DFT results

| Compound | Symmetry | Theory | Result |
|---|---|---|---|
| PbTaSe2 (lead tantalum selenide) | P-6m2 | DFT-r2SCAN | G 24 GPa; E-modulus 64 GPa |
| ThAuIn | F-43m | DFT-r2SCAN | computed minimum direct energy gap 0.36 eV |